1. Se-As-Sn glass (16 at.% As and 13 at.% Sn, balance Se): r2SCAN+rVV10 (remark: a learned potential made the glass; its conductivities tend to be high) Cahill-Watson-Pohl minimum thermal conductivity at T = 300 K 0.26 W m-1 K-1, Cahill–Pohl κ_min in the high-temperature limit 0.26 W m-1 K-1, longitudinal sound velocity 2.18 km s⁻¹, transverse sound speed c_T 1.18 km s⁻¹